Calculations on Sn5C4Ge (Imm2) with PET-MAD-S 1.6 (machine-learned potential) (remark: without LO-TO splitting) yield a maximum zone-center phonon frequency (no LO-TO splitting) of 609 cm^-1. Calculations on GeZr3O8 (C222) with MACE-MPA-0+D3(BJ) (machine-learned potential) (remark: without LO-TO splitting) yield a maximum zone-center phonon frequency (no LO-TO splitting) of 772 cm^-1.